Calculated properties

Q: What does DD-r²SCAN give for a complex of an As-site vacancy and a Ga-on-As antisite defect in zinc-blende GaAs (F-43m) (spin magnetic moments of 0 and 1 μB in charge states +1 and 0, respectively, metastable in charge state 0) (remark: such values missed their lab check)?
A: The vertical optical emission energy, conduction band to defect, charge +1 before capture is 0.19 eV, the vertical optical ionization energy, electron to the conduction band, initial charge state 0 is 1.22 eV, the vertical optical emission energy, defect to valence band, charge 0 before capture is 0.13 eV and the vertical hole photoionization energy of the defect in charge state +1 is 1.16 eV.

Q: What does r2SCAN give for a Ni interstitial defect in alpha-Al2O3 (R-3c) (spin state with total moment 1 μB for defect charge +3 and 2 μB for defect charge +2) (remark: such energies were too low in their lab check)?
A: The vertical optical emission energy, conduction band to defect, charge +3 before capture is 5.59 eV and the vertical hole photoionization energy of the defect in charge state +3 is 1.56 eV.

Q: What does HISS give for a complex of a vanadium interstitial defect and a substitutional Au dopant in diamond cubic Si (Fd-3m) (spin state with total moment 2 μB for defect charge 0 and 3 μB for defect charge -1) (remark: such values missed their lab check)?
A: The vertical optical emission energy, conduction band to defect, charge 0 before capture is 0.39 eV, the vertical optical ionization energy, electron to the conduction band, initial charge state -1 is 0.68 eV, the vertical optical emission energy, defect to valence band, charge -1 before capture is 0.74 eV and the vertical hole photoionization energy of the defect in charge state 0 is 1.03 eV.

Task: estimate the DD-r²SCAN result for substitutional Co on the Ti site in rutile (TiO2) (spin state with total moment 3 μB for defect charge +2 and 2 μB for defect charge +1) (remark: the same atoms are lower as another defect; one charge is never the lowest (negative U); depends on the cell's size; such values missed their lab check).
Answer: vertical optical emission energy, conduction band to defect, charge +2 before capture 1.74 eV